Lu2Cu2O2(OH)SeS (R-3m), (0001) surface | r2SCAN+D4 | work function 1.60 eV
Re3B4 (P63/mmc, No. 194), (10-13) facet | r2SCAN meta-GGA | work function 5.28 eV
CuPd2Sb (Fm-3m, No. 225), (110) facet | r2SCAN meta-GGA | work function 4.73 eV
MoSi2-type Au2Al (I4/mmm), (213) surface | GGA-PBEsol | work function 4.79 eV
Pt12Ba (I4/mmm, No. 139), (310) facet | r2SCAN meta-GGA | work function 4.98 eV
InSc2Ca2O2 (I4/mmm, No. 139), (001) facet | r2SCAN meta-GGA | work function 2.96 eV
ZrGeSi (Cmcm, No. 63), (010) facet | GGA-PBEsol | work function 4.20 eV
V4TiMgO9 (P-3, No. 147), (0001) facet | r2SCAN meta-GGA | work function 3.64 eV
TcZr (Pm-3m, No. 221), (221) facet | r2SCAN meta-GGA | work function 3.84 eV
half-Heusler ZnNiSb, (100) facet, no spin | r2SCAN meta-GGA | work function 4.33 eV
Sn3GaPd2 (I-42d, No. 122), (110) facet | r2SCAN meta-GGA | work function 4.50 eV
RhPt3Sb4 (P2/m), (013) surface | r2SCAN meta-GGA | work function 4.74 eV
InPt5Si (P4/mmm, No. 123), (112) facet | r2SCAN meta-GGA | work function 5.14 eV
ZrAs (Cmcm, No. 63), (111) facet | r2SCAN meta-GGA | work function 3.94 eV
C16 NiZr2, (100) facet, no spin | r2SCAN meta-GGA | work function 3.74 eV
Y2Cu2O3HSeS (P-3m1, No. 164), (0001) facet | r2SCAN+D4 | work function 5.66 eV
Ba2NiGe2 (Cmmm), (310) surface, no spin | r2SCAN meta-GGA | work function 2.80 eV
Pd6Ba9O2 (R-3, No. 148), (3-1-21) facet | r2SCAN meta-GGA | work function 2.34 eV
Nb2B (I4/mcm), (100) surface | r2SCAN meta-GGA | work function 4.16 eV
WTa2C3 (P63mc, No. 186), (10-10) facet | GGA-PBEsol | work function 4.18 eV
Fe2MnB (Pnma, No. 62), (101) facet | r2SCAN meta-GGA | work function 3.96 eV
HfAu9 (C2/m), (113) surface | r2SCAN meta-GGA | work function 4.99 eV
Ta3ZnS6 (P21/m, No. 11), (13-1) facet | GGA-PBEsol | work function 4.65 eV
Cu6Ge (R-3m, No. 166), (11-23) facet | r2SCAN meta-GGA | work function 4.67 eV